Ag2Nb4O11 (space group Cc), (100) surface | r2SCAN (remark: from the mean of two faces 0.9 eV apart) | semilocal electron affinity 5.08 eV | semilocal ionisation energy 7.72 eV
CaNiSi$_{2}$O$_{6}$ clinopyroxene, (010) slab | r²SCAN+U+rVV10 (remark: about 0.9 eV more on a face of like energy) | semilocal electron affinity 2.37 eV | semilocal ionisation energy 7.12 eV